We ran GGA-PBE on SrCa3 (Pm-3m) and found that its ΔH_mix from the Fm-3m end members Ca and Sr is 14.50 meV per atom.

When SrCa (P4/mmm) is calculated with r²SCAN+rVV10 (remark: doubtful: it includes the strain energy of another functional's geometry), the ΔH_mix from the Fm-3m end members Ca and Sr is 16.09 meV per atom.